* aqueous SiH(NH₂)₂-NHSiH₃ + H2O reaction (Si–N cleavage, cluster model of hydrogen-rich nitride or polysilazane), 3 additional explicit water molecules, pure water, associative mechanism: ωB97M-V/SMD//B3LYP-D4 (remark: this method missed its lab check) electronic energy of INT3 (adduct) relative to the separated reactants -50.4 kJ/mol, electronic energy of TS4 (Si–N bond cleavage) relative to the separated reactants -37.1 kJ/mol, relative electronic energy of the product complex (separated reactants set to zero) -99.3 kJ/mol
* aqueous Zr(OH)₃-OZr(OH)₃ + H₂PO₄⁻ reaction (Zr–O cleavage, ZrO₂ cluster model), 3 additional explicit H₂O, etchant at 1 mol L⁻¹, path starting with binding of the new group at the metal center: ωB97M-V/SMD//B3LYP-D4 (remark: this method missed its lab check; includes the metal's uptake of water; the metal may hold too few waters; forms with a further bridge, which can be much lower, were left out) electronic energy of the third intermediate relative to the separated reactants (with the bond whole and a new group other than water on the metal) -200.9 kJ/mol, electronic energy of TS4 (Zr–O bond cleavage) relative to the separated reactants -150.5 kJ/mol, relative electronic energy of the product complex (separated reactants set to zero) -154.9 kJ/mol
* Si–O bond hydrolysis of SiF₃-OH in water, 3 additional explicit water molecules, pure water, associative mechanism: ωB97M-V/SMD//B3LYP-D4 (remark: this method missed its lab check) electronic energy of INT3 (adduct) relative to the separated reactants -42.3 kJ/mol, electronic energy of TS4 (Si–O bond cleavage) relative to the separated reactants -30.4 kJ/mol, relative electronic energy of the product complex (separated reactants set to zero) -47.8 kJ/mol
* aqueous cleavage of the Si-O bond of SiF3-OSi(CH3)3 (a cluster model of a silylated oxide or low-k film) by acid hydrolysis with H3O⁺, 1 M etchant, 3 more waters treated explicitly, associative channel: ωB97M-V/SMD//B3LYP-D4 (remark: this method missed its lab check; a structure keeps a stray imaginary mode) electronic energy of INT3 (adduct) relative to the separated reactants -17.2 kJ/mol
* ethylenediamine-promoted hydrolytic cleavage of the Si–N bond of Si(NH₂)₃-NHSiH₃ (a cluster representing silicon nitride) in water, 1 M etchant, 3 more waters treated explicitly, associative channel: ωB97M-V/SMD//B3LYP-D4 (remark: this method missed its lab check) electronic energy of INT3 (adduct) relative to the separated reactants -79.5 kJ/mol, ΔE_el(TS4, H transfer) vs. separated reactants -4.0 kJ/mol, electronic energy of the fourth intermediate (an adduct) with respect to the isolated reactants -23.7 kJ/mol, electronic energy of the fifth transition state relative to the separated reactants (H transfer) -26.9 kJ/mol, electronic energy of the fifth intermediate (adduct) relative to the separated reactants -47.2 kJ/mol, electronic energy of the sixth transition state relative to the separated reactants (Si-N breaks) -34.9 kJ/mol
* Hf–O bond cleavage in Hf(OH)₃-OHf(OH)₃ (a cluster model of HfO₂) by H₂O₂ in aqueous solution with the reagent's O–O bond left intact, 3 additional explicit H₂O, etchant at 1 mol L⁻¹, path starting with binding of the new group at the metal center: ωB97M-V/SMD//B3LYP-D4 (remark: this method missed its lab check; includes the metal's uptake of water; the metal may hold too few waters; forms with a further bridge, which can be much lower, were left out) electronic energy of the third intermediate relative to the separated reactants (with the bond whole and a new group other than water on the metal) -177.7 kJ/mol, electronic energy of the fourth transition state relative to the separated reactants (2 H transfers) -115.6 kJ/mol, electronic energy of the fourth intermediate relative to the separated reactants (with the bond whole and a new group other than water on the metal) -128.0 kJ/mol, ΔE_el(TS5, Hf–O cleavage) vs. separated reactants -117.8 kJ/mol, relative electronic energy of the product complex (separated reactants set to zero) -118.6 kJ/mol
* Ge-N bond-breaking reaction in wet etching of an oxidized germanium nitride surface (modeled as the cluster Ge(OH)₃-NHGe(OH)₃) by aqueous OH⁻, 1 M etchant, 3 more waters treated explicitly, associative channel: ωB97M-V/SMD//B3LYP-D4 (remark: this method missed its lab check) electronic energy of INT3 (adduct) relative to the separated reactants -93.7 kJ/mol, electronic energy of TS4 (Ge–N bond cleavage) relative to the separated reactants -92.4 kJ/mol, relative electronic energy of the product complex (separated reactants set to zero) -116.1 kJ/mol
* aqueous cleavage of the Si-O bond of SiF3-OSi(CH3)3 (a cluster model of a silylated oxide or low-k film) by water, 3 additional explicit water molecules, pure water, associative mechanism: ωB97M-V/SMD//B3LYP-D4 (remark: this method missed its lab check) electronic energy of INT3 (adduct) relative to the separated reactants -28.0 kJ/mol, electronic energy of TS4 (Si–O bond cleavage) relative to the separated reactants -14.1 kJ/mol, relative electronic energy of the product complex (separated reactants set to zero) -27.9 kJ/mol
* aqueous-phase Si–Cl bond scission in SiCl₃-Cl by water (aided by HF), 1 M etchant, 3 more waters treated explicitly, associative channel: ωB97M-V/SMD//B3LYP-D4 (remark: this method missed its lab check) electronic energy of INT3 (adduct) relative to the separated reactants -42.7 kJ/mol, electronic energy of TS4 (Si–Cl bond cleavage) relative to the separated reactants -34.3 kJ/mol, relative electronic energy of the product complex (separated reactants set to zero) -79.2 kJ/mol
* the aqueous cleavage of the Zr-O bond of Zr(OH)3-OZr(OH)3 (a cluster model of ZrO2) by HF2⁻, 3 further explicit waters, etchant at 1 mol/L, a path on which the metal first binds the new group: ωB97M-V/SMD//B3LYP-D4 (remark: this method missed its lab check; includes the metal's uptake of water; the metal may hold too few waters; forms with a further bridge, which can be much lower, were left out) electronic energy of the third intermediate relative to the separated reactants (with the bond whole and a new group other than water on the metal) -216.2 kJ/mol, electronic energy of the fourth transition state relative to the separated reactants (2 H transfers) -154.5 kJ/mol, electronic energy of the fourth intermediate relative to the separated reactants (with the bond whole and a new group other than water on the metal) -177.0 kJ/mol, ΔE_el(TS5, Zr–O cleavage) vs. separated reactants -155.6 kJ/mol, relative electronic energy of the product complex (separated reactants set to zero) -186.0 kJ/mol
* the aqueous oxidation of the Ge-Si bond of Ge(SiH3)(OH)2-SiH3 (a cluster model of SiGe) by H2O2 with HF, 3 further explicit waters, etchant at 1 mol/L, its parts already together, multistep oxidation: ωB97M-V/SMD//B3LYP-D4 (remark: this method missed its lab check) electronic energy of the third intermediate relative to the separated reactants (with the bond broken and nothing in its place) -57.5 kJ/mol, electronic energy of the fourth intermediate relative to the separated reactants (with the bond broken and nothing in its place) -56.4 kJ/mol, electronic energy of the fifth transition state relative to the separated reactants (Ge-O forms and O-O breaks) -6.3 kJ/mol, relative electronic energy of the product complex (separated reactants set to zero) -503.1 kJ/mol
* Si–N bond cleavage by aqueous OH⁻ in the silicon nitride cluster model Si(NH₂)F₂-N(SiH₃)₂, 1 M etchant, 3 more waters treated explicitly, associative channel: ωB97M-V/SMD//B3LYP-D4 (remark: this method missed its lab check) electronic energy of INT3 (adduct) relative to the separated reactants -150.4 kJ/mol, ΔE_el(TS4, H transfer) vs. separated reactants -91.0 kJ/mol, electronic energy of the fourth intermediate (an adduct) with respect to the isolated reactants -94.5 kJ/mol, ΔE_el(TS5, Si–N cleavage) vs. separated reactants -85.1 kJ/mol, relative electronic energy of the product complex (separated reactants set to zero) -157.1 kJ/mol
* aqueous-phase acidic hydrolysis of the silicon–nitrogen bond by H₃O⁺ in silicon nitride modeled as the Si(NH₂)₂F-NHSiH₃ cluster, 1 M etchant, 6 more waters treated explicitly, associative channel: ωB97M-V/SMD//B3LYP-D4 (remark: this method missed its lab check) electronic energy of INT3 (adduct) relative to the separated reactants -147.3 kJ/mol, electronic energy of the fourth transition state relative to the separated reactants (Si-O forms) -126.0 kJ/mol, electronic energy of the fourth intermediate (an adduct) with respect to the isolated reactants -139.8 kJ/mol, electronic energy of the fifth transition state relative to the separated reactants (H transfer) -127.0 kJ/mol, electronic energy of the fifth intermediate (adduct) relative to the separated reactants -131.1 kJ/mol, electronic energy of the sixth transition state relative to the separated reactants (2 H transfers) -117.5 kJ/mol
* hydrolysis of the Si–N bond in the silicon nitride cluster model Si(NHSiH₃)F₂-NHSiH₃ by water in aqueous solution, 3 additional explicit water molecules, pure water, associative mechanism: ωB97M-V/SMD//B3LYP-D4 (remark: this method missed its lab check) electronic energy of INT3 (adduct) relative to the separated reactants -60.9 kJ/mol, electronic energy of TS4 (Si–N bond cleavage) relative to the separated reactants -45.9 kJ/mol, relative electronic energy of the product complex (separated reactants set to zero) -86.4 kJ/mol
* aqueous cleavage of the Si-O bond of SiF-O at a corner of the cage Si4O6, whose other corners bear H (a cluster model of SiO2) by acid hydrolysis with H3O⁺, 1 M etchant, 3 more waters treated explicitly, associative channel: ωB97M-V/SMD//B3LYP-D4 (remark: this method missed its lab check; probably too high, as the hydronium must stay beside the bond) electronic energy of INT3 (adduct) relative to the separated reactants -22.7 kJ/mol, electronic energy of TS4 (Si–O bond cleavage) relative to the separated reactants -12.1 kJ/mol, relative electronic energy of the product complex (separated reactants set to zero) -93.0 kJ/mol
* H₃PO₄-assisted hydrolysis of the Si–O bond in the silicon oxynitride cluster model Si(NH₂)₃-OSiH₃ in aqueous solution, 1 M etchant, 3 more waters treated explicitly, associative channel: ωB97M-V/SMD//B3LYP-D4 (remark: this method missed its lab check) electronic energy of INT3 (adduct) relative to the separated reactants -141.7 kJ/mol, ΔE_el(TS4, H transfer) vs. separated reactants -120.7 kJ/mol, electronic energy of the fourth intermediate (an adduct) with respect to the isolated reactants -127.9 kJ/mol, electronic energy of the fifth transition state relative to the separated reactants (Si-O forms and H transfer) -105.5 kJ/mol, electronic energy of the fifth intermediate (adduct) relative to the separated reactants -186.6 kJ/mol, electronic energy of the sixth transition state relative to the separated reactants (Si-O breaks and H transfer) -106.2 kJ/mol
* aqueous cleavage of the Si-N bond of Si(SiH3)(NH2)2-NHSiH3 (a cluster model of silicon-rich nitride) by HF, 1 M etchant, 3 more waters treated explicitly, associative channel: ωB97M-V/SMD//B3LYP-D4 (remark: this method missed its lab check) electronic energy of INT3 (adduct) relative to the separated reactants -129.7 kJ/mol, ΔE_el(TS4, H transfer) vs. separated reactants -90.3 kJ/mol, electronic energy of the fourth intermediate (an adduct) with respect to the isolated reactants -94.2 kJ/mol, electronic energy of the fifth transition state relative to the separated reactants (H transfer) -83.2 kJ/mol, electronic energy of the fifth intermediate (adduct) relative to the separated reactants -102.5 kJ/mol, electronic energy of the sixth transition state relative to the separated reactants (Si-N breaks) -91.6 kJ/mol
* water attack on cluster-modeled SiO₂ (SiF₃-OSi(OSiH₃)₃) with Si-O bond rupture in aqueous solution, 3 additional explicit water molecules, pure water, associative mechanism: ωB97M-V/SMD//B3LYP-D4 (remark: this method missed its lab check) electronic energy of INT3 (adduct) relative to the separated reactants -41.9 kJ/mol, electronic energy of TS4 (Si–O bond cleavage) relative to the separated reactants -35.6 kJ/mol, relative electronic energy of the product complex (separated reactants set to zero) -44.0 kJ/mol
* cleavage of the Si-N bond in Si(NHSiH₃)F₂-NHSiH₃ (a Si3N4 model cluster) by aqueous F⁻, 1 M etchant, 3 more waters treated explicitly, associative channel: ωB97M-V/SMD//B3LYP-D4 (remark: this method missed its lab check) electronic energy of INT3 (adduct) relative to the separated reactants -86.3 kJ/mol, electronic energy of TS4 (Si–N bond cleavage) relative to the separated reactants -73.2 kJ/mol, relative electronic energy of the product complex (separated reactants set to zero) -112.1 kJ/mol
* the aqueous cleavage of the Si-N bond of Si(NH2)2F-NHSiH3 (a cluster model of silicon nitride) by water (helped by F⁻), 3 further explicit waters, etchant at 1 mol/L, associative path: ωB97M-V/SMD//B3LYP-D4 (remark: this method missed its lab check) electronic energy of INT3 (adduct) relative to the separated reactants -56.5 kJ/mol, electronic energy of TS4 (Si–N bond cleavage) relative to the separated reactants -46.5 kJ/mol, relative electronic energy of the product complex (separated reactants set to zero) -106.7 kJ/mol
* hydrolysis of the Si–N bond in the silicon nitride cluster model Si(NH₂)₂F-N(SiH₃)₂ by water in aqueous solution, 3 additional explicit water molecules, pure water, associative mechanism: ωB97M-V/SMD//B3LYP-D4 (remark: this method missed its lab check) electronic energy of INT3 (adduct) relative to the separated reactants -39.8 kJ/mol, electronic energy of the fourth transition state relative to the separated reactants (Si-O forms and H transfer) -33.7 kJ/mol, electronic energy of the fourth intermediate (an adduct) with respect to the isolated reactants -123.1 kJ/mol, electronic energy of the fifth transition state relative to the separated reactants (H transfer) -52.8 kJ/mol, electronic energy of the fifth intermediate (adduct) relative to the separated reactants -56.1 kJ/mol, electronic energy of the sixth transition state relative to the separated reactants (H transfer) -42.2 kJ/mol
* aqueous cleavage of the Si-O bond of Si(OH)2-O in the ring Si(OH)2O(Si(OH)2O)3 (a cluster model of SiO2) by HF, 1 M etchant, 3 more waters treated explicitly, associative channel: ωB97M-V/SMD//B3LYP-D4 (remark: this method missed its lab check) electronic energy of INT3 (adduct) relative to the separated reactants -46.4 kJ/mol, electronic energy of TS4 (Si–O bond cleavage) relative to the separated reactants -43.8 kJ/mol, relative electronic energy of the product complex (separated reactants set to zero) -74.1 kJ/mol
* hydrolysis of the Si–N bond in the silicon nitride cluster model Si(NHSiH₃)(NH₂)₂-NH₂ by water in aqueous solution, 3 additional explicit water molecules, pure water, associative mechanism: ωB97M-V/SMD//B3LYP-D4 (remark: this method missed its lab check) electronic energy of INT3 (adduct) relative to the separated reactants -66.6 kJ/mol, electronic energy of TS4 (Si–N bond cleavage) relative to the separated reactants -45.6 kJ/mol, relative electronic energy of the product complex (separated reactants set to zero) -105.9 kJ/mol
* aqueous cleavage of the Ge-O bond of Ge(OH)3-OSiH3 (a cluster model of SiGe's oxide) by two HF, 3 extra explicit H2O, [preassociated etchant] = 1 M, associative mechanism: ωB97M-V/SMD//B3LYP-D4 (remark: this method missed its lab check) electronic energy of INT3 (adduct) relative to the separated reactants -67.9 kJ/mol, ΔE_el(TS4, H transfer) vs. separated reactants -54.3 kJ/mol, electronic energy of the fourth intermediate (an adduct) with respect to the isolated reactants -66.4 kJ/mol, ΔE_el(TS5, Ge–O cleavage) vs. separated reactants -55.8 kJ/mol, relative electronic energy of the product complex (separated reactants set to zero) -72.9 kJ/mol